{"compound": "intralayer Mo_i in freestanding 1L-MoS2 (2H, biaxial strain ε = +4%)", "method": "r2SCAN+rVV10", "remark": "such values missed their lab check", "(0/+) donor level above the valence band [eV]": -0.04, "(0/+) donor level below the conduction band [eV]": 0.92, "(+1/0) charge transition level relative to the vacuum level [eV]": -5.95}
{"compound": "4H-CSi", "space_group": "No. 186", "system": "interstitial Ta (Ta_{i})", "method": "r2SCAN with HSE06 band edges", "remark": "a lower state may be missing; spin-orbit coupling matters here, and is left out; less sure for a partly filled d or f shell; a charge may not be stable; an unsure finite-size correction; the host's gap may be too narrow", "(4+/5+) transition level above the valence band [eV]": 0.04, "(4+/5+) transition level below the conduction band [eV]": 3.10}
{"compound": "diamond cubic Si", "space_group": "Fd-3m", "system": "Cu on Si's site", "method": "DFT-HSE06", "remark": "less sure for a partly filled d or f shell; this method missed its lab check", "(0/+) donor level above the valence band [eV]": 0.21, "(0/+) donor level below the conduction band [eV]": 0.93, "(−/0) acceptor level above the valence band [eV]": 0.51, "(−/0) acceptor level below the conduction band [eV]": 0.63, "experiment": "Si (Fd-3m): defect level above the valence band 0.41 eV (single crystal, for Cu, donor), defect level below the conduction band 0.88 eV (for Cu, 300 K, donor), defect level above the valence band 0.24 eV (for Cu, acceptor, lowest of three levels), defect level above the valence band 0.24 eV (for Cu, acceptor, atomic configuration uncertain, Hall effect or DLTS)"}
{"compound": "rutile (O2Ti)", "system": "Ru on the Ti site (Ru_{Ti})", "method": "r2SCAN with HSE06 band edges", "remark": "less sure for a partly filled d or f shell; a charge may not be stable; the host's gap is unsure", "(2+/3+) triple donor level above the valence band [eV]": 0.73, "(2+/3+) triple donor level below the conduction band [eV]": 2.65, "(+/2+) double donor level above the valence band [eV]": 0.77, "(+/2+) double donor level below the conduction band [eV]": 2.60}
{"compound": "alpha-Al2O3", "system": "interstitial Ru (Ru_{i}), net spin 1 μB at charge +1 and 2 μB at charge 0", "method": "DFT-r2SCAN", "remark": "the spin is unsure; this method missed its lab check", "(0/+) donor level above the valence band [eV]": 5.34, "(0/+) donor level below the conduction band [eV]": 1.82}
{"compound": "monoclinic Ga2O3", "system": "Hg on the Ga site (Hg_{Ga}), in its lowest form at each charge", "method": "DD-r2SCAN", "remark": "not checked against measurements", "(−/0) acceptor level above the valence band [eV]": 2.27, "pressure coefficient of the (0/-1) transition level relative to the valence band maximum [meV/GPa]": 16, "linear pressure coefficient of E_CBM − ε(0/-1) [meV/GPa]": 29}
{"compound": "O2 occupying one Se site in an unsupported 1T-phase SnSe2 monolayer", "method": "r2SCAN+rVV10+SOC", "remark": "the same atoms are lower as another defect; such values missed their lab check", "(0/2+) transition level above the valence band [eV]": -0.13, "(0/2+) transition level below the conduction band [eV]": 1.21, "(+2/0) charge transition level relative to the vacuum level [eV]": -6.43}
{"compound": "β-Si3N4", "space_group": "P63/m", "system": "Sb on N's site, on the N site with 3 Si neighbours at a mean 1.74 Å, net spin 1 μB at charge +3 and 0 μB at charge +2, in a metastable form at charge +2", "method": "DD-r2SCAN", "remark": "it has rearranged away from the named sites", "(2+/3+) triple donor level above the valence band [eV]": 1.02, "(2+/3+) triple donor level below the conduction band [eV]": 5.93}
{"compound": "Ge", "system": "monovacancy (V_{Ge}), net spin 0 μB at charge 0 and 1 μB at charge -1", "method": "HISS", "remark": "the spin is unsure; this method missed its lab check", "(−/0) acceptor level above the valence band [eV]": 0.33, "(−/0) acceptor level below the conduction band [eV]": 0.73}
{"compound": "wurtzite ZnO", "space_group": "P63mc", "system": "interstitial C", "method": "DFT-HSE06", "remark": "a lower state may be missing; the host's gap may be too narrow; this method missed its lab check", "(2+/4+) transition level above the valence band [eV]": 1.40, "(2+/4+) transition level below the conduction band [eV]": 1.14, "(+/2+) double donor level above the valence band [eV]": 1.80, "(+/2+) double donor level below the conduction band [eV]": 0.75}
{"compound": "monoclinic HfO2", "system": "vacancy-In pair (V_{O}–In_{Hf}), on the O site with 3 Hf neighbours at a mean 2.08 Å, net spin 0 μB at charge +1 and 1 μB at charge 0", "method": "DD-r2SCAN", "remark": "one charge is never the lowest (negative U)", "(0/+) donor level above the valence band [eV]": 4.23, "(0/+) donor level below the conduction band [eV]": 2.35}
{"compound": "low quartz (O2Si)", "system": "interstitial Pt (Pt_{i}), net spin 1 μB at charge -1 and 0 μB at charge -2, in a metastable form at charge -2", "method": "DFT-HSE06", "remark": "one charge is never the lowest (negative U)", "(2−/−) double acceptor level above the valence band [eV]": 6.15, "(2−/−) double acceptor level below the conduction band [eV]": 1.67}
{"compound": "O on As's site in free-standing monolayer arsenene (buckled honeycomb)", "method": "r2SCAN+rVV10+SOC", "remark": "such values missed their lab check", "(0/+) donor level above the valence band [eV]": -0.25, "(0/+) donor level below the conduction band [eV]": 2.05, "(+1/0) charge transition level relative to the vacuum level [eV]": -5.80, "(−/0) acceptor level above the valence band [eV]": 1.41, "(−/0) acceptor level below the conduction band [eV]": 0.38, "(0/-1) charge transition level relative to the vacuum level [eV]": -4.13}
{"compound": "YAl3N4", "space_group": "Cm", "system": "Ru on Al's site, an ordered alloy, on the 2a site with 4 N neighbours at a mean 1.95 Å", "method": "G₀W₀@r2SCAN + r2SCAN relaxation energies", "remark": "less sure for a partly filled d or f shell; the host's gap may be too narrow; not converged with the cell's size; not checked against measurements", "(+/2+) double donor level above the valence band [eV]": 1.02, "(0/+) donor level above the valence band [eV]": 2.03}
{"compound": "rhombohedral GeTe", "system": "interstitial Cr (Cr_{i})", "method": "DFT-HSE06", "remark": "a lower state may be missing; spin-orbit coupling matters here, and is left out; a less sure level; may be too deep; less sure for a partly filled d or f shell; this method missed its lab check", "(0/+) donor level above the valence band [eV]": 0.72, "(0/+) donor level below the conduction band [eV]": 0.01}
{"compound": "an extra Ru atom in amorphous In2O3", "system": "mean over cells' lowest sites", "method": "HSE06 on r2SCAN geometries", "remark": "not checked against measurements; a learned potential made the glass; charge or spin leaves the guest in some cells; an electronic state is unsure; inside a band", "(−/0) acceptor level above the valence band [eV]": 3.52}
{"compound": "free-standing InSe monolayer with Te at the Se site", "method": "DFT-HSE06", "remark": "the defect holds the carrier little better than the perfect sheet does; such values missed their lab check", "(0/+) donor level above the valence band [eV]": -0.24, "(0/+) donor level below the conduction band [eV]": 2.51, "(+1/0) charge transition level relative to the vacuum level [eV]": -6.68}
{"compound": "C", "space_group": "Fd-3m", "system": "N on C's site next to a vacancy of C, in its lowest form at each charge", "method": "DFT-HSE06", "(0/+) donor level above the valence band [eV]": 0.87, "pressure coefficient of the (+1/0) transition level relative to the valence band maximum [meV/GPa]": 3, "linear pressure coefficient of E_CBM − ε(+1/0) [meV/GPa]": 2}
{"compound": "monoclinic ZrO2", "space_group": "P21/c", "system": "Hg on Zr's site, net spin 1 μB at charge -1 and 0 μB at charge -2", "method": "DFT-HSE06", "remark": "one charge is never the lowest (negative U)", "(2−/−) double acceptor level above the valence band [eV]": 1.35, "(2−/−) double acceptor level below the conduction band [eV]": 3.94}
{"compound": "OH-for-N substitution in a suspended h-BN monolayer", "method": "DFT-HSE06", "remark": "such values missed their lab check", "(0/2+) transition level above the valence band [eV]": -0.12, "(+2/0) charge transition level relative to the vacuum level [eV]": -6.68}
{"compound": "W-substitutional Zn in freestanding ML 2H-WS2", "method": "r2SCAN+rVV10+SOC", "remark": "such values missed their lab check", "(0/+) donor level above the valence band [eV]": -0.08, "(0/+) donor level below the conduction band [eV]": 1.79, "(+1/0) charge transition level relative to the vacuum level [eV]": -5.80, "(−/0) acceptor level above the valence band [eV]": 0.89, "(−/0) acceptor level below the conduction band [eV]": 0.82, "(0/-1) charge transition level relative to the vacuum level [eV]": -4.83}
{"compound": "monoclinic As2Te3", "system": "interstitial Si (Si_{i})", "method": "r2SCAN+rVV10 with HSE06 band edges", "remark": "a lower state may be missing; the guest may have taken a host atom's site; spin-orbit coupling matters here, and is left out; this method missed its lab check", "(0/2+) transition level above the valence band [eV]": 0.49, "(0/2+) transition level below the conduction band [eV]": 0.27}
{"compound": "alpha-AlF3", "space_group": "No. 167", "system": "Si on the F site (Si_{F})", "method": "G₀W₀@r2SCAN + r2SCAN relaxation energies", "remark": "the host's gap may be too narrow; not converged with the cell's size; not checked against measurements", "(0/+) donor level above the valence band [eV]": 9.17, "(−/0) acceptor level above the valence band [eV]": 10.40, "(2−/−) double acceptor level above the valence band [eV]": 11.53}
{"compound": "A-type La2O3", "system": "Sc on the La site (Sc_{La})", "method": "DD-RSH-CAM", "remark": "less sure for a partly filled d or f shell; r2SCAN misplaces the host's 4f levels; a charge may not be stable; the host's gap may be too wide", "(−/0) acceptor level above the valence band [eV]": 5.61, "(−/0) acceptor level below the conduction band [eV]": 0.67, "(2−/−) double acceptor level above the valence band [eV]": 5.64, "(2−/−) double acceptor level below the conduction band [eV]": 0.64}
{"compound": "an adatom of Ti on free-standing monolayer PdSe2 (pentagonal)", "method": "rev-vdW-DF2", "remark": "an unsure charge correction; such values missed their lab check", "(2−/−) double acceptor level above the valence band [eV]": 2.01, "(2−/−) double acceptor level below the conduction band [eV]": -0.62, "(-1/-2) charge transition level relative to the vacuum level [eV]": -3.59}
{"compound": "Re on Hf's site in free-standing monolayer 1T-HfS2", "method": "rev-vdW-DF2", "remark": "such values missed their lab check", "(−/0) acceptor level above the valence band [eV]": 1.05, "(−/0) acceptor level below the conduction band [eV]": 0.17, "(0/-1) charge transition level relative to the vacuum level [eV]": -5.47, "(2−/−) double acceptor level above the valence band [eV]": 1.49, "(2−/−) double acceptor level below the conduction band [eV]": -0.27, "(-1/-2) charge transition level relative to the vacuum level [eV]": -5.03}
{"compound": "wurtzite GaN", "space_group": "P63mc", "system": "Au on Ga's site", "method": "r2SCAN with HSE06 band edges", "remark": "spin-orbit coupling matters here, and is left out; less sure for a partly filled d or f shell; the host's gap may be too narrow", "(0/+) donor level above the valence band [eV]": 1.00, "(0/+) donor level below the conduction band [eV]": 2.21, "(−/0) acceptor level above the valence band [eV]": 1.70, "(−/0) acceptor level below the conduction band [eV]": 1.51, "(2−/−) double acceptor level above the valence band [eV]": 2.35, "(2−/−) double acceptor level below the conduction band [eV]": 0.87}
{"compound": "wurtzite AlN", "space_group": "P63mc", "system": "C on N's site", "method": "r2SCAN with HSE06 band edges", "remark": "a charge may not be stable; an unsure finite-size correction; the host's gap may be too narrow; this method missed its lab check", "(+/5+) transition level above the valence band [eV]": 0.12, "(+/5+) transition level below the conduction band [eV]": 5.48}
{"compound": "cassiterite (O2Sn)", "system": "interstitial N (N_{i})", "method": "DD-RSH-CAM", "remark": "a lower state may be missing; the host's gap may be too wide; this method missed its lab check", "(2+/3+) triple donor level above the valence band [eV]": 1.91, "(2+/3+) triple donor level below the conduction band [eV]": 2.23}
{"compound": "Mo-substitutional Mn in freestanding ML 2H-MoSe2", "method": "dielectric-dependent range-separated hybrid r2SCAN", "remark": "the defect holds the carrier little better than the perfect sheet does; such values missed their lab check", "(2−/−) double acceptor level above the valence band [eV]": 2.49, "(2−/−) double acceptor level below the conduction band [eV]": -0.06, "(-1/-2) charge transition level relative to the vacuum level [eV]": -3.49}
{"compound": "zircon-type HfO4Si", "system": "Cu on the Hf site (Cu_{Hf}), in its lowest form at each charge", "method": "DFT-r2SCAN", "remark": "not checked against measurements", "(2−/−) double acceptor level above the valence band [eV]": 1.39, "pressure coefficient of the (-1/-2) transition level relative to the valence band maximum [meV/GPa]": 15, "linear pressure coefficient of E_CBM − ε(-1/-2) [meV/GPa]": 9}
{"compound": "Al7BN8", "space_group": "No. 8", "system": "Ru on the B site (Ru_{B}), an ordered alloy", "method": "r2SCAN with HSE06 band edges", "remark": "less sure for a partly filled d or f shell; the host's gap may be too narrow", "(+/2+) double donor level above the valence band [eV]": 0.90, "(+/2+) double donor level below the conduction band [eV]": 4.18, "(0/+) donor level above the valence band [eV]": 2.42, "(0/+) donor level below the conduction band [eV]": 2.66, "(−/0) acceptor level above the valence band [eV]": 3.06, "(−/0) acceptor level below the conduction band [eV]": 2.03}